Q: What does r2SCAN+rVV10 give for ScInSb2Se6 (space group No. 160)?
A: The E_form is -0.8 eV atom⁻¹.

Task: estimate the PET-MAD-S 1.6 (machine-learned potential) result for Lu4S4TeSe (space group C2/m).
Answer: E_form -2.2 eV atom⁻¹

Task: estimate the HSE06 result for Ti3HfAl2C2 (space group No. 156).
Answer: E_form -0.8 eV atom⁻¹

Task: estimate the r2SCAN result for Y2GaAg (space group No. 225).
Answer: E_form -0.5 eV atom⁻¹